With DFT (r2SCAN), we obtain for C1 Ca1 F1 Sb1 (space group C2/m, #12) an E_f of -1.51 eV per atom.
Calculations on the (130) surface of Mo4CP2 (space group Pbam) with DFT (r2SCAN) yield an E_vac − EF of 4.49 eV.
Calculations on Fe6 Ta1 Zr2 (space group R-3m, #166) with DFT (r2SCAN) yield a shear modulus of elasticity of 89 GPa and a modulus of elasticity in tension of 223 GPa.
With r2SCAN+rVV10, we obtain for Bi2 Ir1 Te5 (space group P-3, #147) a mass density of 7.78 g/cm³, a formation energy ΔEcp relative to the most competing phases of 83 meV atom⁻¹, an E_coh per atom of 3.36 eV per atom and a DOS at the Fermi level of 0.38 per eV per atom.
Calculations on Ge1 O2 (space group Pa-3, #205) with a fit to the RPA's screening (on r2SCAN's bands) yield a range-separation parameter of the model dielectric function of 1.55 Å⁻¹.
With DFT (r2SCAN), we obtain for Cr5AlC4 (space group P63/mmc) a compression modulus of 174 GPa.
With r2SCAN+rVV10, we obtain for ZnBe2S3 (space group I-4m2) a cell volume per atom of 15.9 Å³ per atom.
Calculations on Fe3Rh2 (space group R-3m) with DFT (r2SCAN) yield a compression modulus of 201 GPa.
Calculations on Co3 V1 Y1 (space group Pmmn, #59) with DFT (r2SCAN) yield an E_f of -0.08 eV per atom.
With r2SCAN+rVV10, we obtain for In1 Pt6 Te10 (space group P63/mmc, #194) (no spin) a cell volume per atom of 24.3 Å³ per atom.
With DFT (r2SCAN), we obtain for Cu1 O6 Sc2 Te1 (space group P21/c, #14) a largest local moment of 0.65 Bohr magnetons, a μ_0M_s of 0.00 T and an E(lowest non-FM order) − E(FM) of -5 meV per magnetic atom.
With DFT (r2SCAN), we obtain for Mo1 O6 Zn3 (space group P3, #143) a mass density of 3.70 g/cm³, a formation energy ΔEcp relative to the most competing phases of 53 meV atom⁻¹ and an E_coh per atom of 4.50 eV per atom.
With DFT (r2SCAN), we obtain for Ba1 Cr1 S3 (space group P212121, #19) (remark: the magnetic order is undecided) a largest local moment of 1.90 Bohr magnetons, a μ_0M_s of 0.17 T and an E(lowest non-FM order) − E(FM) of 1 meV per magnetic atom.
Calculations on Al1 Cu1 O6 Sn2 (space group Pc, #7) with r2SCAN+rVV10 yield a net spin moment of 0.00 μ_B/atom.
With DFT (r2SCAN), we obtain for Fe4 Ga1 Ir3 (space group P-6m2, #187) a mass density of 13.59 g/cm³, a formation energy ΔEcp relative to the most competing phases of 176 meV atom⁻¹, an E_coh per atom of 5.44 eV per atom and a DOS at the Fermi level of 0.56 per eV per atom.
Calculations on Nb7O17 (space group C2/c) with DFT (r2SCAN) yield a compression modulus of 132 GPa.